Computed values

crystal & system & theory & minimum Re-Re interatomic distance in the cluster [Å] & shortest distance to a surface S atom [Å] & sum of the Bader charges of the cluster atoms [e] & m_s of the cluster (Hirshfeld, net) [μ_B] & adhesion energy relative to the free cluster frozen in its supported geometry (positive = bound) [eV] \\
\hline
cluster of 3 Re atoms on a single layer of 1T-HfS₂ & lowest in energy among the heaped or upright isomers & r²SCAN+rVV10 & 2.26 & 2.33 & 0.98 & 2.0 & 5.07 \\